Simulation summary

Task: estimate the BLYP result for As replacing O in cubic BaZrO3 (8.33% As).
Answer: net μ_spin per cell 1 Bohr magnetons and maximum local spin moment 0.329 Bohr magnetons

Task: estimate the rVV10 result for Au replacing Pb in molybdomenite (PbSeO3) (1 in 6).
Answer: net μ_spin per cell 1 Bohr magnetons and maximum local spin moment 0.436 Bohr magnetons

Task: estimate the PBE+D3(BJ) result for a neutral Al vacancy in zinc-blende AlP in F-43m (32-atom cell) (remark: doubtful: the moment doesn't fit the electron count, so bands are partly filled on this k-mesh).
Answer: net μ_spin per cell 1.889 Bohr magnetons and maximum local spin moment 0.169 Bohr magnetons

Task: estimate the PBEsol result for a neutral O vacancy in PbMoO4 in C2/c (24-atom cell).
Answer: net μ_spin per cell 2 Bohr magnetons and maximum local spin moment 1.270 Bohr magnetons

Q: What does PBEsol give for O replacing N (site 1 of 4) in α-Si3N4 (1 in 16)?
A: The net μ_spin per cell is 1 Bohr magnetons and the maximum local spin moment is 0.106 Bohr magnetons.

Task: estimate the PBE result for F replacing O (next to 2 Zr) in rhombohedral La4HfZr3O14 in No. 166 (1 in 28).
Answer: net μ_spin per cell 1 Bohr magnetons and maximum local spin moment 0.082 Bohr magnetons

Task: estimate the LDA result for a neutral N vacancy (site 6 of 6) in trigonal ScGa3Al2N6 in No. 156 (36-atom cell) (remark: doubtful: the moment doesn't fit the electron count, so bands are partly filled on this k-mesh).
Answer: net μ_spin per cell 0.671 Bohr magnetons and maximum local spin moment 0.035 Bohr magnetons

Task: estimate the LDA result for Ag replacing Na in hexagonal NaMo3S3 in No. 176 (1 in 4).
Answer: net μ_spin per cell 0.000 Bohr magnetons and maximum local spin moment 0.000 Bohr magnetons

Q: What does LDA give for As replacing Se (6-fold site) in a sheet of ordered Sb2Se1.5Te1.5 (1 in 6) (remark: doubtful)?
A: The net μ_spin per cell is 0.306 Bohr magnetons and the maximum local spin moment is 0.025 Bohr magnetons.

Task: estimate the LDA result for the neutral Al self-interstitial in monoclinic Al4GeO8 in No. 12 (26-atom cell).
Answer: net μ_spin per cell 0.997 Bohr magnetons and maximum local spin moment 0.123 Bohr magnetons

Q: What does PBE+D3(BJ) give for a neutral Cl vacancy in CdCl2-type MgCl2 (36-atom cell)?
A: The net μ_spin per cell is 1.001 Bohr magnetons and the maximum local spin moment is 0.034 Bohr magnetons.

Q: What does PBEsol give for Al replacing Ru in rhombohedral LaSc2RuO6 in No. 146 (1 in 4)?
A: The net μ_spin per cell is 3 Bohr magnetons and the maximum local spin moment is 0.582 Bohr magnetons.

Task: estimate the PBE result for Mn replacing Zn (site 4 of 4) in rhombohedral ordered Mg0.2Zn0.8O in No. 160 (1 in 12).
Answer: net μ_spin per cell 4.936 Bohr magnetons and maximum local spin moment 4.281 Bohr magnetons

Task: estimate the WC result for In replacing Sn in a sheet of SnO2 (25% In).
Answer: net μ_spin per cell 1 Bohr magnetons and maximum local spin moment 0.129 Bohr magnetons

Q: What does SCAN give for Ce substituting for Lu in Cs2LiLuCl6 in Fm-3m (1 in 4)?
A: The net μ_spin per cell is 1 Bohr magnetons and the maximum local spin moment is 0.949 Bohr magnetons.

Q: What does PBE+D3(BJ) give for Pb replacing In (next to 1 In and 3 Te) in trigonal In3GaTe2Se2 in No. 156 (1 in 12) (remark: doubtful: the moment doesn't fit the electron count, so bands are partly filled on this k-mesh)?
A: The net μ_spin per cell is 0.666 Bohr magnetons and the maximum local spin moment is 0.076 Bohr magnetons.

Task: estimate the BLYP result for vanadium replacing W in rhombohedral Li2ZrWO6 in No. 146 (1 in 4).
Answer: net μ_spin per cell 1 Bohr magnetons and maximum local spin moment 0.218 Bohr magnetons

Q: What does r2SCAN give for a neutral Cs vacancy in Cs2NaAlCl6 in Fm-3m (30-atom cell) (remark: doubtful: the moment doesn't fit the electron count, so bands are partly filled on this k-mesh)?
A: The net μ_spin per cell is 0.801 Bohr magnetons and the maximum local spin moment is 0.093 Bohr magnetons.

Task: estimate the LDA result for Ge substituting for Sb in Na2AgSb in Cmcm (25% Ge) (remark: doubtful).
Answer: net μ_spin per cell 0.031 Bohr magnetons and maximum local spin moment 0.003 Bohr magnetons

Q: What does PBE give for a neutral Zn-on-N antisite (site 5 of 6) in ZnAl6SiN8 in Pm (32-atom cell)?
A: The net μ_spin per cell is 1 Bohr magnetons and the maximum local spin moment is 0.068 Bohr magnetons.

Q: What does r2SCAN give for Ni substituting for Fe in KFeSe2 in C2/c (1 in 8)?
A: The net μ_spin per cell is 2 Bohr magnetons and the maximum local spin moment is 3.331 Bohr magnetons.

Task: estimate the r2SCAN result for a neutral Ga vacancy (site 2 of 4) in ScGa2N3 in P3m1 (48-atom cell) (remark: doubtful).
Answer: net μ_spin per cell 3 Bohr magnetons

Task: estimate the HSE06 result for Sb replacing S in α-NaFeO2-type KBiS2 (1 in 14) (remark: doubtful).
Answer: net μ_spin per cell 1 Bohr magnetons

Q: What does PBEsol give for Co substituting for Ag in RbAgO in I4/mmm (1 in 12) (remark: doubtful)?
A: The net μ_spin per cell is 2 Bohr magnetons.

Task: estimate the r2SCAN result for Ag replacing Si in tetragonal TiSiO4 in No. 82 (1 in 4).
Answer: net μ_spin per cell 1 Bohr magnetons and maximum local spin moment 0.166 Bohr magnetons

Q: What does PBEsol give for a neutral Ti vacancy (site 2 of 2) in tetragonal HfZrTi2O8 in No. 119 (36-atom cell)?
A: The net μ_spin per cell is 4 Bohr magnetons and the maximum local spin moment is 0.618 Bohr magnetons.

Task: estimate the PBE result for Ba replacing Rb in orthorhombic Rb2MnS2 in No. 72 (25% Ba).
Answer: net μ_spin per cell 9 Bohr magnetons and maximum local spin moment 3.761 Bohr magnetons

Q: What does r2SCAN give for As replacing Se (site 1 of 3) in rhombohedral ordered MgTe0.25Se0.75 in No. 160 (under -3% of biaxial strain in the (0001) plane (on the ordered crystal's own axes), 1 in 12) (remark: doubtful: the moment doesn't fit the electron count, so bands are partly filled on this k-mesh)?
A: The net μ_spin per cell is 0.556 Bohr magnetons and the maximum local spin moment is 0.156 Bohr magnetons.

Task: estimate the r²SCAN+rVV10 result for N substituting for S (site 3 of 3) in Sn2S3Se in Imm2 (1 in 12).
Answer: net μ_spin per cell 1 Bohr magnetons and maximum local spin moment 0.602 Bohr magnetons

Task: estimate the rev-vdW-DF2 result for Sn replacing Sb (site 2 of 2) in a sheet of GeSb2Se4 (1 in 8) (remark: doubtful).
Answer: net μ_spin per cell 0.154 Bohr magnetons and maximum local spin moment 0.013 Bohr magnetons

Q: What does PBEsol give for a neutral Bi interstitial in CaMg2Bi2 in P-3m1 (30-atom cell) (remark: doubtful)?
A: The net μ_spin per cell is 0.266 Bohr magnetons and the maximum local spin moment is 0.029 Bohr magnetons.

Q: What does r2SCAN give for V substituting for Ti in Ba4Ti2PtO10 in Cmce (1 in 4)?
A: The net μ_spin per cell is 1 Bohr magnetons and the maximum local spin moment is 0.688 Bohr magnetons.